First-principles data

When tetragonal Zr-Ta-Pd-Zn compound ZrTa2PdZn2 (I4mm, tetragonal) is calculated with PET-MAD-S 1.6 (machine-learned potential), the average volume per atom is 16.7 Å3/atom.
We ran PET-OMAD-S (machine-learned potential) on PbB2S4 (I422) and found that its average volume per atom is 18.7 Å3/atom.
We ran TASK on orthorhombic Pb4SSe2Te (Cmmm, orthorhombic) and found that its computed energy band gap is 1.14 eV.
When rhombohedral TeS2 (R-3m, rhombohedral) is calculated with rev-vdW-DF2 (remark: without LO-TO splitting), the ω_max(Γ) is 288 1/cm.
When trigonal Al6N2PAs3 (P3m1, trigonal) is calculated with MACE-MPA-0 (machine-learned potential), the formation energy per atom is -0.52 eV atom⁻¹.
We ran HSE06 on orthorhombic CaPtGe (calcium platinum germanide) (Imm2, orthorhombic) (at a pressure of 1.5 GPa) and found that its computed energy band gap is 0.00 eV.
We ran PBEsol on tetragonal Ru-Ga compound Ru2Ga3 (I4/mmm, tetragonal) (+1.5% strain applied along the [100] axis) and found that its density of states within about 0.2 eV of the Fermi energy is 0.418 states/eV per atom, its energy relative to the unstrained structure is 2.115 meV/atom and its uniaxial stress σ (positive in tension) is 3.275 GPa.
When orthorhombic AuAlO2 (gold aluminum oxide) (Pna2_1, orthorhombic) is calculated with r²SCAN, the electron effective mass m* is 0.98 mₑ.